Compound	Symmetry	System	Theory	Result
PdSe	P4$_2$/mbc, #135	(100) slab	r2SCAN meta-GGA	surface energy γ 0.7 J/m^2
Hf3Zr5N8	R-3m	-	r2SCAN meta-GGA	shear modulus G 161 GPa; Young's modulus (Y) 403 GPa